Task: estimate the r²SCAN result for the (021) surface of YCoAl4 (space group Cmcm) (no spin).
Answer: surface energy 1.62 J/m2

Q: What does r²SCAN give for the (2 1 1) tetragonal Fe3RhAl4 surface (space group I4/mmm)?
A: The surface energy is 2.16 J/m2.

Q: What does GGA-PBEsol give for the (211) surface of Li4Co4RuSi (space group P2/m)?
A: The surface energy is 1.02 J/m2.

Q: What does r²SCAN give for the (10-12) surface of MgRu2O6 (space group P-31m)?
A: The surface energy is 0.92 J/m2.

Q: What does r²SCAN+rVV10 give for the (10-10) hexagonal tungsten(VI) oxide surface (space group P63)?
A: The surface energy is 0.75 J/m2.

Task: estimate the r²SCAN result for the (1 0 0) orthorhombic Mn5SiO12 surface (space group Cmmm).
Answer: surface energy 1.16 J/m2

Q: What does GGA-PBEsol give for the (102) surface of Nb2Fe (space group I4/mmm)?
A: The surface energy is 2.51 J/m2.

Task: estimate the r²SCAN result for the (0 0 1) tetragonal Ti6Al2N surface (space group I4/mmm).
Answer: surface energy 1.91 J/m2

Q: What does r²SCAN give for the (0 0 1) triclinic strontium peroxide surface (space group P1)?
A: The surface energy is 0.39 J/m2.

Task: estimate the r²SCAN result for the (3 1 -2) monoclinic VCo3Pd2 surface (space group C2/m).
Answer: surface energy 1.87 J/m2

Q: What does r²SCAN+rVV10 give for the (10-10) trigonal Hg4Po3Te surface (space group P3121)?
A: The surface energy is 0.31 J/m2.

Task: estimate the r²SCAN result for the (3 3 1) cubic ordered Ba0.5Sr0.5ReO3 surface (space group Fm-3m) (remark: may be polar).
Answer: surface energy 1.46 J/m2